| Formula | System | Functional | Occupied surface-state energy referenced to the valence band top [eV] | Direction-averaged surface stress (tensile positive) [N/m] |
|---|---|---|---|---|
| schafarzikite-type NiSb2O4 (110) | top layer O, then Sb and O | r²SCAN+U | 0.43 | 0.7 |